Calculated properties

Compound, Symmetry, Functional, Result
Na2MgSnS4, C2, derived from perturbation theory for the dielectric response (r²SCAN), refractive index for light polarised along the slowest principal axis 2.17; average transverse effective charge of tin 3.19 e
Hf2SiAs3, P-4m2, "Eliashberg theory (on r²SCAN's linear response, with PBEsol's spin-orbit correction)", r2SCAN λ⟨ω²⟩ with spin-orbit correction where applied 161 meV²; ω_log 15.3 meV